Calculated properties

- single Mg adatom at an A step (with a square microfacet) of Cu(111): RPBE (remark: the same calculation in r2SCAN+rVV10 missed its lab check on metal adatoms) adsorption energy of the adatom attached to the step from the lower terrace, free-atom reference (negative = bound) -1.772 eV